| Crystal | Space group | System | Theory | DOS within ~0.4 eV of E_F [states/eV per atom] |
|---|---|---|---|---|
| CeCo3B2 (cerium cobalt boride) | P6/mmm | - | r2SCAN+rVV10+SOC | 0.685 |
| ZrIr2Pd intermetallic | P4/mmm | neutral iridium-on-zirconium antisite (IrZr), 32-atom cell | DFT-PBEsol | 0.854 |